Simulation summary

r2SCAN run on O₄TiZn₂ (space group Imma) (remark: has imaginary modes) finished: ion-clamped dielectric constant = 4.97, refr. index = 2.23, birefringence δ = 0.182, reflectivity below the band gap = 0.145, electronic polarizability αe = 10.3 Å³ per formula unit, ωLO,max = 732 cm-1; vs experiment: O4TiZn2 (Fd-3m): refractive index 2.17 (at 589 nm)
r2SCAN run on L12 CrPt₃ finished: Cr root mean square displacement (1D RMSD) at 0 K = 0.041 Å, Pt root mean square displacement (1D RMSD) at 0 K = 0.029 Å
r2SCAN run on GeO₄Sn (space group Cmmm) finished: specific heat at constant volume at 298 K = 0.419 J/(g K)
r2SCAN run on olivine GeMg₂O₄ finished: formation energy = -2.55 eV per atom
r2SCAN run on NaCuO2 (space group C2/m), at 300 K finished: median heat-carrier MFP = 26 nm, median vg (heat carriers) = 4.1 km/s, median lifetime of the phonons responsible for heat conduction = 5.1 ps
HSE06 run on CsMnSb (space group P4/nmm) finished: ion-clamped dielectric constant = 7.36, refr. index = 2.71, birefringence δ = 0.471, reflectivity below the band gap = 0.213, electronic polarizability αe = 16.2 Å³ per formula unit
r2SCAN+rVV10 run on stannite Ag₂CdS₄Sn (remark: without LO-TO splitting) finished: ω_max(Γ) = 342 cm-1
r2SCAN + spin-orbit coupling run on PbFCl-type ClOPr, conduction electrons finished: peak τ-scaled power factor σS²/τ at room temperature = 3.1 ×10¹⁰ W/(m K² s), peak τ-scaled power factor σS²/τ at 600 K = 17 ×10¹⁰ W/(m K² s), peak τ-scaled power factor σS²/τ at 900 K = 35 ×10¹⁰ W/(m K² s)
r2SCAN run on CCdFO₃Rb (space group P-6c2) finished: energy above the ground-state hull = 0.0 meV atom⁻¹, atomisation energy per atom = 4.62 eV per atom, mass density = 4.29 g/cm3
r2SCAN+U run on CoO₆WZn₂ (space group R3), 300 K finished: κ_lat = 2.6 W/(m·K), lattice thermal conductivity κ_pure of isotopically pure material = 2.6 W/(m·K), lattice thermal conductivity including grain-boundary scattering (100 nm grains) = 2.1 W/(m·K), phononic thermal diffusivity = 0.85 mm²/s, volumetric specific heat at constant volume = 3.02 MJ/(m³ K), specific-heat-weighted anharmonic phonon linewidth in percent of frequency = 5.2
r2SCAN + spin-orbit coupling run on La₂O₄Sr (space group Fd-3m), conduction electrons finished: thermopower S with 1e+18 carriers/cm³ at 600 K = -556 μV K⁻¹, thermopower S with 1e+19 carriers/cm³ at 600 K = -362 μV K⁻¹, thermopower S with 1e+20 carriers/cm³ at 600 K = -200 μV K⁻¹, thermopower S with 1e+21 carriers/cm³ at 600 K = -89 μV K⁻¹
HSE06 + spin-orbit coupling run on MgO₆P₂ (space group C2/c), valence-band holes finished: thermopower S with 1e+18 carriers/cm³ at 600 K = 759 μV K⁻¹, thermopower S with 1e+19 carriers/cm³ at 600 K = 560 μV K⁻¹, thermopower S with 1e+20 carriers/cm³ at 600 K = 361 μV K⁻¹, thermopower S with 1e+21 carriers/cm³ at 600 K = 159 μV K⁻¹